Simulation summary

Crystal; System; Functional; Remark; Result
reaction Al(dmap)(CH3)2* → Al(CH3)2* + dmap* on Al-terminated θ-CuAl2(001); dmap: 1-dimethylamino-2-propoxide; harmonic transition-state theory on r²SCAN+rVV10//rev-vdW-DF2; the same calculation in rev-vdW-DF2 missed its lab check on barriers; "log10 of the forward rate constant in s⁻¹ at 200 °C 3.8; log10 of the forward rate constant in s⁻¹ at 300 °C 5.2; log10 of the forward rate constant in s⁻¹ at 400 °C 6.3; lg(k_rev/s⁻¹) at 300 °C, site-normalised, unit coverages 5.6; log10 of the reactive sticking probability at 300 °C 0.0"
AlH(CH₃)₂I* + ScI₂* -> AlH(CH₃)I* + Sc(CH₃)I₂* on Al/Sc-terminated Al₃Sc (111); -; harmonic transition-state theory on r²SCAN+rVV10//rev-vdW-DF2; "the same calculation in rev-vdW-DF2 missed its lab check on barriers; close to its periodic image, so may depend on the cell's size; only an estimate, as no saddle converged"; "log10 of the forward rate constant in s⁻¹ at 200 °C, per site at unit coverages 11.2; log10 of the forward rate constant in s⁻¹ at 300 °C, per site at unit coverages 11.6; log10 of the forward rate constant in s⁻¹ at 400 °C, per site at unit coverages 11.8; lg(k_rev/s⁻¹) at 300 °C, site-normalised, unit coverages 8.7"
decomposition of surface-bound RhO(CH₂CHCH₂) to surface-bound Rh(CH₂CHCH₂) and oxygen adatom on Rh(111); -; harmonic transition-state theory on RPBE//rev-vdW-DF2; -; "log10 of the forward rate constant in s⁻¹ at 200 °C 11.8; log10 of the forward rate constant in s⁻¹ at 300 °C 11.9; log10 of the forward rate constant in s⁻¹ at 400 °C 12.0; lg(k_rev/s⁻¹) at 300 °C, site-normalised, unit coverages 10.6"
SiCl₂CH₃(a) → CH₃(a) + SiCl₂(a), NiSi(111), Ni/Si termination; -; harmonic transition-state theory on optB88-vdW//rev-vdW-DF2; the same calculation in rev-vdW-DF2 missed its lab check on barriers; "log10 of the forward rate constant in s⁻¹ at 200 °C 1.4; log10 of the forward rate constant in s⁻¹ at 300 °C 3.3; log10 of the forward rate constant in s⁻¹ at 400 °C 4.7; lg(k_rev/s⁻¹) at 300 °C, site-normalised, unit coverages -0.3"
reaction Ru(CH2CHCH2)2(cod)* + O* → Ru(CH2CHCH2)(cod)* + CH2CHCH2O* on Ru(0001); cod: 1,5-cyclooctadiene; harmonic transition-state theory on r²SCAN+rVV10//rev-vdW-DF2; "the same calculation in rev-vdW-DF2 missed its lab check on barriers; only an estimate, as no saddle converged"; "log10 of the forward rate constant in s⁻¹ at 200 °C, per site at unit coverages -1.9; log10 of the forward rate constant in s⁻¹ at 300 °C, per site at unit coverages 0.6; log10 of the forward rate constant in s⁻¹ at 400 °C, per site at unit coverages 2.4; lg(k_rev/s⁻¹) at 300 °C, site-normalised, unit coverages -15.1"
H atom transfer from adsorbed SiH₂F to the Si-terminated (112) surface of tetragonal WSi₂, leaving SiHF*; -; harmonic transition-state theory on rev-vdW-DF2; this method missed its lab check on barriers; "log10 of the forward rate constant in s⁻¹ at 200 °C 7.0; log10 of the forward rate constant in s⁻¹ at 300 °C 7.8; log10 of the forward rate constant in s⁻¹ at 400 °C 8.4"
the reaction CHOH* → HCO* + H* on Si-terminated hexagonal MoSi2(10-11); -; harmonic transition-state theory on RPBE//rev-vdW-DF2; -; "log10 of the forward rate constant in s⁻¹ at 200 °C 3.0; log10 of the forward rate constant in s⁻¹ at 300 °C 4.7; log10 of the forward rate constant in s⁻¹ at 400 °C 5.8; lg(k_rev/s⁻¹) at 300 °C, site-normalised, unit coverages 1.1"
decomposition of surface-bound AlHBr to surface-bound AlH and bromine adatom on Mo(110); -; harmonic transition-state theory on r²SCAN+rVV10//rev-vdW-DF2; "the same calculation in rev-vdW-DF2 missed its lab check on barriers; a bond is so stretched that an adsorbate may be little more than its pieces; no saddle, as the path falls straight to the products"; "log10 of the forward rate constant in s⁻¹ at 200 °C 12.5; log10 of the forward rate constant in s⁻¹ at 300 °C 12.6; log10 of the forward rate constant in s⁻¹ at 400 °C 12.6"
the reaction Ti(NH3)Br3* → Ti(NH2)Br3* + H* on N/Ti-terminated TiN(100); -; harmonic transition-state theory on rev-vdW-DF2; this method missed its lab check on barriers; "log10 of the forward rate constant in s⁻¹ at 200 °C 8.5; log10 of the forward rate constant in s⁻¹ at 300 °C 9.1; log10 of the forward rate constant in s⁻¹ at 400 °C 9.6; lg(k_rev/s⁻¹) at 300 °C, site-normalised, unit coverages 3.6"
decomposition of surface-bound CHCCHC to surface-bound CCHCC and hydrogen adatom on Ir(211); -; harmonic transition-state theory on RPBE//rev-vdW-DF2; -; "log10 of the forward rate constant in s⁻¹ at 200 °C 2.6; log10 of the forward rate constant in s⁻¹ at 300 °C 4.5; log10 of the forward rate constant in s⁻¹ at 400 °C 5.9; lg(k_rev/s⁻¹) at 300 °C, site-normalised, unit coverages 4.9"
the reaction CH2CC* → CH2* + C2* on Si-terminated C49-TiSi2(021) (axes a < c < b); -; harmonic transition-state theory on rev-vdW-DF2; this method missed its lab check on barriers; "log10 of the forward rate constant in s⁻¹ at 200 °C 1.1; log10 of the forward rate constant in s⁻¹ at 300 °C 3.1; log10 of the forward rate constant in s⁻¹ at 400 °C 4.5; lg(k_rev/s⁻¹) at 300 °C, site-normalised, unit coverages 5.6"
reaction AlCpCl* → Al(Cp)* + Cl* on Al/Ir-terminated IrAl(110); -; harmonic transition-state theory on optB88-vdW//rev-vdW-DF2; the same calculation in rev-vdW-DF2 missed its lab check on barriers; "log10 of the forward rate constant in s⁻¹ at 200 °C 4.2; log10 of the forward rate constant in s⁻¹ at 300 °C 6.0; log10 of the forward rate constant in s⁻¹ at 400 °C 7.3; lg(k_rev/s⁻¹) at 300 °C, site-normalised, unit coverages 9.7"